Simulation summary

When Hf₃Sc₃Mn₂Ru₄ (space group No. 139) is calculated with MACE-MPA-0 (machine-learned potential), the bulk modulus is 115 GPa.
We ran HSE06 hybrid DFT on La₁₂PdAuIn₄ (space group No. 189) and found that its bulk modulus is 38 GPa.
When Cd₃Hg₉S₁₀Se₂ (space group No. 6) is calculated with PET-OMAD-S (machine-learned potential), the bulk modulus is 57 GPa.
We ran rVV10 on NbTe₅ (space group No. 63) and found that its bulk modulus is 24 GPa.
We ran GGA-PBEsol on AgTlS₂ (space group No. 122) and found that its bulk modulus is 58 GPa.
When Ba₄Se₃Te (space group No. 139) is calculated with PET-OMAD-S (machine-learned potential), the bulk modulus is 36 GPa.
When Al₂GaS₃ (space group No. 12) is calculated with PET-OMAD-S+D3(BJ) (machine-learned potential), the bulk modulus is 34 GPa.
When YNpH₄ (space group No. 123) is calculated with DFT-LDA, the bulk modulus is 91 GPa.